Computed values

Within r2SCAN, rhombohedral MgMnTi<sub>2</sub>O<sub>6</sub> (R3) is found to have a largest atomic moment of 4.05 μB, a magnetisation of 0.00 T and a lead of parallel spins over the best other order of -6 meV per magnetic atom.
orthorhombic Ca<sub>3</sub>Au<sub>2</sub>Bi<sub>2</sub> (Cmmm) was studied in r2SCAN, where its net moment equals 0.0 μB/atom.